Calculated properties

anti-NiAs-type niobium nitride, substitutional copper on the niobium site, 1 in every 18 substituted | r2SCAN | cell parameter a: 2.974 angstrom | cell length c: 5.542 angstrom | doped-site bond distance d_avg, averaged over the 6 nearest neighbours: 2.273 angstrom | change in average atomic volume: -0.423 %
Pb2SeTe (R3m), substitutional antimony on the selenium site, 1 in every 7 substituted | r2SCAN | cell parameter a: 4.379 angstrom | cell length c: 24.11 angstrom | doped-site bond distance d_avg, averaged over the 6 nearest neighbours: 3.212 angstrom | change in average atomic volume: -0.186 %
HfNiGa (P-62m) | r2SCAN | cell parameter a: 6.826 angstrom | cell length c: 3.382 angstrom | density: 11.20 g/cm^3 | avg. NN distance rNN: 2.553 angstrom | shortest interatomic distance: 2.454 angstrom
Ga2Al4N3P3 (P3m1), substitutional tin on the gallium site (4-fold site), 1 in every 8 substituted | r2SCAN | cell parameter a: 3.514 angstrom | cell length c: 17.22 angstrom | doped-site bond distance d_avg, averaged over the 4 nearest neighbours: 2.425 angstrom | change in average atomic volume: 1.386 %